Simulation summary

crystal, symmetry, system, theory, remark, result
Sc₂S₃, Fddd, Ba atom occupying a Sc lattice site (Ba_{Sc}), "r²SCAN, against HSE06's band edges", -, acceptor ionization energy 0.13 eV; deepest defect level measured from the nearest band edge 0.13 eV
ordered Ge₀.₁₈₇₅Si₀.₈₁₂₅, P1, Zn atom occupying a Ge lattice site (Zn_{Ge}), "r²SCAN, against HSE06's band edges", -, acceptor ionization energy 0.14 eV; deepest defect level measured from the nearest band edge 0.41 eV
wolframite-type ScTaO₄, -, O-site vacancy (V_{O}), "r²SCAN, against HSE06's band edges", -, acceptor ionization energy 5.08 eV
orthorhombic Al₂Mo₃O₁₂, -, P atom occupying a Mo lattice site (P_{Mo}), "r²SCAN, against HSE06's band edges", -, acceptor ionization energy 2.37 eV; deepest defect level measured from the nearest band edge 2.37 eV
PrTeI, Pmmn, N in an interstitial position (Nᵢ), "r²SCAN+rVV10, against HSE06's band edges", 4f levels left out, acceptor ionization energy 0.76 eV; deepest defect level measured from the nearest band edge 0.76 eV
Cd₂ZnS₃, Imm2, P atom occupying a S lattice site (P_{S}), "r²SCAN, against HSE06's band edges", -, acceptor ionization energy 0.89 eV; deepest defect level measured from the nearest band edge 0.89 eV
ordered Mg₀.₅Cd₀.₅Te₀.₂₅Se₀.₇₅, C2, P atom occupying a Se lattice site (P_{Se}), "r²SCAN+rVV10, against HSE06's band edges", -, acceptor ionization energy 0.99 eV; deepest defect level measured from the nearest band edge 0.99 eV; photon energy ħω_max at the maximum of the defect emission band 1.01 eV; classical carrier capture barrier ΔEb 0.65 eV
Cu₂GeO₃, Cc, Lu atom occupying a Ge lattice site (Lu_{Ge}), "r²SCAN, against HSE06's band edges", -, acceptor ionization energy 0.60 eV; deepest defect level measured from the nearest band edge 0.60 eV; photon energy ħω_max at the maximum of the defect emission band 0.74 eV; classical carrier capture barrier ΔEb 0.68 eV
ordered ZnSnSb₁.₅As₀.₅, C2, vanadium atom occupying a Sn lattice site, "r²SCAN+rVV10, against HSE06's band edges", -, acceptor ionization energy 0.04 eV; deepest defect level measured from the nearest band edge 0.04 eV
Ag2MgSiTe4, I-42m, Na on Mg's site, a hydrogen-like model (on r²SCAN+rVV10's band mass), a hydrogen-like estimate, acceptor ionization energy 0.07 eV; deepest defect level measured from the nearest band edge 0.07 eV
Al2GeTe, I-42d, Be on Al's site, "r²SCAN, against HSE06's band edges", -, acceptor ionization energy 0.07 eV; deepest defect level measured from the nearest band edge 0.07 eV
ordered GeSe₀.₂₅S₀.₇₅, P1̄, Na atom occupying a Ge lattice site (Na_{Ge}), a hydrogen-like model (on r²SCAN+rVV10's band mass), a hydrogen-like estimate, acceptor ionization energy 0.04 eV; deepest defect level measured from the nearest band edge 0.04 eV
AgIn₃As₂Te₂, P4̄m2, F in an interstitial position (Fᵢ), a hydrogen-like model (on r²SCAN+rVV10's band mass), a hydrogen-like estimate, acceptor ionization energy 0.04 eV; deepest defect level measured from the nearest band edge 0.04 eV
MoS2, P63/mmc, V on Mo's site, a hydrogen-like model (on r²SCAN+rVV10's band mass), a hydrogen-like estimate, acceptor ionization energy 0.09 eV; deepest defect level measured from the nearest band edge 0.09 eV
CuIn₃As₂Se₂, P4̄m2, F in an interstitial position (Fᵢ), a hydrogen-like model (on r²SCAN+rVV10's band mass), a hydrogen-like estimate, acceptor ionization energy 0.14 eV; deepest defect level measured from the nearest band edge 0.14 eV
CdGa₄As₄Se, R3m, Zn atom occupying a Ga lattice site (Zn_{Ga}), a hydrogen-like model (on r²SCAN's band mass), a hydrogen-like estimate, acceptor ionization energy 0.04 eV; deepest defect level measured from the nearest band edge 0.04 eV